compound; functional; remark; result
Ge0.25Si0.75/Ge0.46875Si0.53125 interface, (001) orientation, at the in-plane lattice constant of Si; HSE06+SOC; -; "electron barrier from the first layer into the second 0.0877 eV; hole barrier from the first layer into the second -0.224 eV; calculated first layer's gap 0.935 eV; calculated second layer's gap 0.799 eV"
cubic SrMg (100)/tetragonal Ba3SiO5 (112) interface; r²SCAN+rVV10; -; "shortest distance across 1.95 Å; interface dipole 3.35 eV"
WTeSe/WSeTe bilayer; HSE06 with r²SCAN's spin-orbit shift; -; "calculated lower sheet's gap 1.49 eV; calculated upper sheet's gap 1.49 eV"
Fd-3m Si(100) on R-3m KNdTe2(0001), fit 3; r²SCAN+rVV10; -; "work of separation 0.491 J/m²; shortest distance across 2.78 Å; interface dipole 3.60 eV"
monolayer MoSSe (Se side down) on Ca2N; r²SCAN+rVV10; -; "unrelaxed work of separation 1.18 J/m²; spacing 2.71 Å; work function of the contact 3.56 eV; change of vacuum level on adding the sheet 1.26 eV"
Hg0.1875Zn0.75Cd0.0625Te/Ga0.6875In0.3125Sb interface, (110) orientation, at the in-plane lattice constant of GaSb; HSE06+SOC; this method failed a lab check: barrier for electrons; electron barrier from the first layer into the second -0.350 eV
antiferroelectric PbZrO3 (001)/orthorhombic SrZrO3 (010) interface; r²SCAN+rVV10; -; "work of separation 2.78 J/m²; shortest distance across 2.07 Å; interface dipole 1.68 eV"
orthorhombic Fe3C (110)/TiSi2 (001) [Fddd] interface; r²SCAN+rVV10; -; "work of separation 4.33 J/m²; shortest distance across 2.01 Å; contact potential 0.971 eV"
orthorhombic TiGe2 (010)/trigonal BaMg2P2 (0001) interface; r²SCAN+rVV10; this method failed a lab check: work of separation; work of separation 0.927 J/m²
trigonal Sc2C (0001)/fcc Cu (111) interface, lattice match 2; r²SCAN+rVV10; -; "work of separation 3.33 J/m²; shortest distance across 2.59 Å; contact potential -0.691 eV"
orthorhombic SiSe2 (110) with a cubic GaP (110) overlayer; r²SCAN+rVV10 with HSE06 band edges; -; "valence offset (film less substrate) 1.03 eV; conduction offset (film less substrate) 0.584 eV"
SiO2 (110) [I-42d] with a defect chalcopyrite ZnAl2Se4 (100) overlayer, lattice match 2; r²SCAN+rVV10 with HSE06 band edges; -; "valence offset (film less substrate) 2.75 eV; conduction offset (film less substrate) -1.85 eV"